| Crystal | Symmetry | Case | Theory | Result |
|---|---|---|---|---|
| rock salt scandium arsenide | Fm-3m, cubic | neutral Va_As defect, 32-atom host supercell, Sc-rich regime | PBE | ΔE_f 0.22 eV |
| zinc blende boron phosphide | F-43m, cubic | (110) face, 7.9 Å thin film | SCAN | valence band maximum below the vacuum level 5.90 eV |